First-principles data

With GGA-PBE, we obtain for BaSrCuO3 [Imm2] a density of states within about 0.2 eV of the Fermi level of 0.112 states/eV per atom.